sinoite (disilicon dinitride oxide), Al-H pair (Al_Si–Hᵢ), charge -1, spin 1/2, about C1 symmetry, nucleus: Si with 1 O at 1.64 Å and 3 N at 1.68 to 1.74 Å, 3.1 Å from the atom with the most spin / DD-PBE0 on HSE06 geometries (remark: this charge is never the stable one) / site spin magnetisation (Voronoi-cell integration) 0.001 electrons
amorphous Si₃N₄ with F and NH surface densities of 4.3 and 4.3 nm⁻², respectively, reaction RuO4 → RuO3* + O* (with further changes of bonds, opening one of the surface's Si-N bonds), lateral cell area: 1.16 nm² / r2SCAN+rVV10 (remark: an unconfirmed saddle; one patch of a glass that a learned potential made; the slab has a lower form) / q_Bader of the reacting Si atom at the transition state 3.21 e / q_Bader of the reacting N atom at the transition state -1.77 e / q_Bader of the reacting Ru atom at the transition state 2.36 e / q_Bader of the reacting O atom at the transition state -1.05 e
a Si dangling bond (backed by three Si) near the interface of HfSiO4 on Si(001), 0.5 Å into the Si from interface 2, the lower (001) face of Si against HfSiO4, total charge +1, reaction: Si-H + H on an anion → bare Si + H2 / HSE06 + transition-state theory with a kT/h prefactor (remark: one path at one site in one model; the H2 is bound to the site; the reactants have a lower arrangement; this method missed its lab check) / log10 kf (kf in s⁻¹, ZPE-corrected) at 125 °C -0.5 / log10 kf (kf in s⁻¹, ZPE-corrected) at 400 °C 5.2
HfO₂:Ba,Mo (6.25 and 6.25 cat%, respectively) in the monoclinic P21/c phase, σ = 0, single SQS configuration, Hf₂₈Ba₂Mo₂O₆₄ / DFT (PBEsol) (remark: not checked against measurements) / average high-frequency dielectric constant ε∞ 5.18
non-crystalline In-Ga oxide of metal composition In:Ga = 1:2, O atom (bonded to 2 In and 1 Ga at 1.94 to 2.13 Å), undefected host, quenched structure no. 1 / HSE06 on r2SCAN geometries (remark: such values missed their lab check; a learned potential made the glass) / ¹⁷O quadrupolar coupling constant C_Q 5.41 MHz
Rh2Si (space group Pnma), interstitial O / RPBE (remark: not checked against measurements) / defect formation energy relative to the lowest-energy O site at the Rh-rich limit where a native defect becomes spontaneous 0.63 eV / defect formation energy relative to the lowest-energy O site at the Si-rich limit where a native defect becomes spontaneous 1.12 eV / E_f − E_f,min for O sites at mid-range chemical potentials 0.47 eV
bare TiN(100) slab, reaction WF6 → WF5* + F* at a full inhibitor layer of bis(dimethylamino)dimethylsilane (bound by SiMe2(NMe2)2 → SiC4H12N* + C2H6N*; 1.1 per nm²), lateral cell area: 1.78 nm² / rev-vdW-DF2//r2SCAN+rVV10 (remark: not checked against measurements) / apparent barrier (transition state vs. separated reactants) -1.99 eV / transition-state energy relative to the adsorbed state 0.69 eV / transition-state energy difference between the inhibited and uninhibited surfaces (inhibited − uninhibited, each at its best site) 0.37 eV / energy change of reaction from isolated reactants to adsorbed products -3.67 eV
4H-carborundum, C self-interstitial, 4H polytype, charge -2, on the C site with 4 Si at 1.89 Å, atom: C with 1 C at 1.47 Å and 4 Si at 1.70 to 2.24 Å, part of the defect / HSE06 ΔSCF on r2SCAN geometries (remark: such values missed their lab check) / ΔEB(C 1s) relative to the perfect-crystal C site average -2.71 eV